First-principles data

- Tm3Ni6Ge2 [Im-3m]: DFT-r2SCAN theoretical density 10.10 g/cm3, energy relative to competing phases 22 meV/atom, DOS(EF) 0.28 per eV per atom